First-principles data

| Crystal | Symmetry | Functional | Remark | Result |
|---|---|---|---|---|
| Hf1 Ni2 Zr2 | C2/m, #12 | DFT (r2SCAN) | - | magnetic moment per atom 0.0 μB per atom |
| Bi1 Br1 Ca2 | I4$_{1}$/amd, #141 | a search for surface states (r²SCAN+rVV10) | a narrow gap among heavy atoms, without spin-orbit coupling | calculated portion of the bandgap spanned by surface states 0.01 eV; calculated extent of occupied surface states into the band gap 0.00 eV; calculated extent of unoccupied surface states into the band gap 0.01 eV |